We ran r²SCAN on cubic CaAlF6 (space group Fm-3m) (+1.5% uniaxial strain along [111], other dimensions held) and found that its lowest optical phonon at the zone centre (negative if imaginary) is 49.55 cm⁻¹.